* AgFe2SbTe4 (Aem2), +2.4% biaxial strain in the (001) plane: mBEEF magnetic moment 0.05 μB/atom
* V3Fe2Pt (P3m1): DFT (PBEsol) magnetic moment 0.18 μB/atom
* CrAuTe4 (#10): r2SCAN meta-GGA magnetic moment 0.00 μB/atom
* LaMn2In2B (#123), in the LaRu2In2B lattice: DFT (PBEsol) magnetic moment 0.71 μB/atom